DFT results

## La4Ti3O12 (R-3), Ga substituting for Ti (site 2 of 2), 1 in 6
optB88-vdW results
net μ_spin per cell: 0.993 Bohr magnetons
maximum site-projected spin moment: 0.183 Bohr magnetons

## orthorhombic Ta3C2N (Ama2, No. 40)
PET-MAD-S 1.6 (machine-learned potential) results
heat of formation: -0.7 eV per atom

## orthorhombic KO (Cmce, No. 64), (110) face, 7.2 Å film
PBEsol results
ionization energy: 2.4 eV

## Co3PdNi (Cmcm), (001) surface, 8.1 Å film
r2SCAN results
workfunction: 4.8 eV

## In6NP3As2 (Pm)
LDA results
calculated gap between the highest occupied and lowest unoccupied levels: 0.000 eV

## trigonal Al3Cu2Co (P3m1, No. 156)
r2SCAN+rVV10 results
density of electronic states g(E) within roughly 0.4 eV on either side of the Fermi level: 0.404 states/eV per atom
spin polarisation of the electronic states near the Fermi level: -20.56 %
maximum site-projected spin moment: 1.036 Bohr magnetons

## orthorhombic ZnCdO2 (Cmc21, No. 36), (010) face, 12.6 Å film
HSEsol results
remark: doubtful: this k-mesh is coarse for a metal
ionization energy: 6.1 eV

## LiMgPdSn-type SnCoFeTi, (110) face, 8.5 Å film
r2SCAN+rVV10 results
remark: doubtful
workfunction: 4.5 eV

## NaLiBe2As2 (P-3m1), (11-20) surface, 3.8 Å film
HSE06 results
nearest-neighbor distance averaged over all atoms: 2.394 Å
film thickness t from the outermost nuclear positions: 3.352 Å
closest atom–atom distance: 2.202 Å

## monoclinic Zn4CdMgO6 (C2/m, No. 12), (100) face, 6.5 Å film
r2SCAN results
calculated band gap Eg: 1.2 eV

## InGa2As3 (P1), neutral As vacancy (site 3 of 4), 36-atom cell
PBEsol results
calculated largest gap near EF: 0.288 eV
calculated gap between the highest occupied and lowest unoccupied levels: 0.000 eV

## tetragonal InBaP (P4/nmm, No. 129), neutral In_Ba defect, 24-atom cell, from the pure elements
AM05 results
remark: doubtful: it includes the strain energy of another functional's geometry
formation energy: 3.0 eV

## rhombohedral CoFeMn2 (R3m, No. 160), (11-20) face, 4.9 Å film
r2SCAN results
density of electronic states g(E) within roughly 0.2 eV on either side of the Fermi level: 0.621 states/eV per atom
spin polarisation of the electronic states near the Fermi level: -43.12 %
maximum site-projected spin moment: 4.165 Bohr magnetons

## monoclinic Al2Pt7Ca3 (C2/m, No. 12), neutral Vac_Pt defect (7-fold site), 36-atom cell, from the pure elements
MACE-MPA-0 (machine-learned potential) results
formation energy: 2.2 eV

## Sc3GeS2 (Immm), (001) surface, 5.6 Å film
PBEsol results
workfunction: 2.9 eV

## InBi2SbTe6, film, in (010) orientation,, about 10 Å thick (on the ordered crystal's own axes), with Sc for the outermost Sb
HSE06 results
workfunction: 4.1 eV

## Cs4ZnAs2 (R-3m), (11-20) surface, 6.2 Å film
optB88-vdW results
ionization energy: 1.2 eV

## orthorhombic SnCdCu2Se2Te2 (Fmm2, No. 42), Ag_Cu defect, 1 in 8
PBEsol results
substitution energy: 0.1 eV

## ZrBr2I2 (C2/c)
rVV10 results
unit cell dimension a: 13.03 Å
lattice parameter b: 7.938 Å
lattice parameter c: 7.014 Å

## orthorhombic Sn2In3Ni5 (Cmcm, No. 63)
PBEsol results
remark: without LO-TO splitting
ω_max(Γ): 240 cm^-1

## orthorhombic VOF2 (Imm2, No. 44), nanosheet, 1 layer
HSE06+D3 results
ionization energy: 9.0 eV

## orthorhombic CuPt2 (Pnma, No. 62), (001) face, 16.2 Å film
MEAM (force field) results
γ_surf: 1.7 J/m²

## Hf3ZnO (Cmcm)
HSE06 results
density of electronic states g(E) within roughly 0.4 eV on either side of the Fermi level: 0.409 states/eV per atom

## orthorhombic Hg4Mg4RbCsAs6 (Fmmm, No. 69)
HSE06 results
mixing enthalpy with respect to Pmmm CsMg2Hg2As3 and Pmmm RbMg2Hg2As3: 0.738 meV atom⁻¹